DFT results

Formula  Space group  System  Method  Remark  Result
KAgCl₃  #167  biaxial ε∥ = +1.6%, (0001) plane  OFR2  -  DOS near EF (about ±0.2 eV) 0.284 states/eV per atom
Co₄Pd₃  #166  -  SevenNet-l3i5 (machine-learned potential)  without LO-TO splitting  ω_max(Γ) 295 cm-1
Co₂NiAl  #123  -  r²SCAN  -  net magnetization 0.77 μB/atom
CdSnO₃  #167  biaxial ε∥ = -2%, (0001) plane  GGA-PBEsol  -  50th-percentile optical transition energy 7.751 eV; strain energy per atom 11.27 meV per atom; mean in-plane stress (negative in compression) -7.194 GPa
TlCoCl3  P63/mmc  spins 90° spiral  AM05  -  net magnetization 0.00 μB/atom
AuSbO₂  #166  biaxial ε∥ = -1%, (0001) plane  SCAN  -  average volume per atom 17.0 Å^3/atom
C18H15BrF3NO  P1  -  r²SCAN+D3(BJ)  -  electron effective mass m* 2.11 m_0
Nb₉AsO₂₅  #85  -  r²SCAN  -  hole effective mass (harmonic mean over directions) 3.662 m_0
ZrSn₂S₆  #163  -  PET-OMat-S+D3(BJ) (machine-learned potential)  -  bulk elastic modulus 39 GPa
Nb₃TiC₂Ge₂  #156  -  r²SCAN+SOC  -  DOS near EF (about ±0.2 eV) 0.464 states/eV per atom
Zr3Ru2Pt  P4/mmm  +3% biaxial strain in the (001) plane  vdW-DF3-opt2  -  DOS near EF (about ±0.2 eV) 0.928 states/eV per atom
Sc4SbTe4  C2/m  +1% uniaxial strain along [001]  r²SCAN  -  DOS near EF (about ±0.2 eV) 0.327 states/eV per atom; strain energy per atom 0.541 meV per atom; uniaxial stress σ (positive in tension) 0.600 GPa
IrSn₂  #225  -  BLYP  -  DOS near EF (about ±0.2 eV) 0.490 states/eV per atom; mean Fermi velocity ⟨vF⟩ 6.840 10⁵ m/s
BaPdRhGe₂  #22  at 1 GPa  r²SCAN  -  average volume per atom 21.6 Å^3/atom
Cr₅Mo₂  #139  -  WC  doubtful: it includes the strain energy of another functional's geometry  enthalpy of formation 0.10 eV per atom
As4Te3  R-3m  +0.8% biaxial strain in the (0001) plane  r²SCAN  -  average volume per atom 26.6 Å^3/atom
InGa₂NAsP  #6  ordering with Pm symmetry, 56% of pairs unlike  GGA-PBEsol  -  enthalpy of formation -0.21 eV per atom
C₃₆H₃₂O₄  #2  at 3 GPa  HSE06+D3(BJ)  -  computed minimum direct band gap 4.126 eV
MgCu₇S₅Se₃  #156  biaxial ε∥ = +1.5%, (0001) plane  HSE  -  computed bandgap 0.00 eV
Ta3Ni4  I4/mmm  -  EAM (force field)  doubtful: it relaxed to a cell whose proportions differ from the given one's by over 8%; without LO-TO splitting  ω_max(Γ) 246 cm-1
C₅H₄F₂OS₂  #15  biaxial ε∥ = +1.5%, (100) plane  HSE06+D3  -  distance from H to its farthest first-shell neighbor 1.091 Å
BeHgPbSe₄  #5  -  GGA-PBEsol  -  average volume per atom 26.0 Å^3/atom
Mg₂TiAu₂Ga₂  #166  -  r²SCAN  -  DOS near EF (about ±0.2 eV) 0.496 states/eV per atom
CaMgO4  R-3  P-1 order with 50% unlike pairs  GGA-PBEsol  -  enthalpy of formation -1.88 eV per atom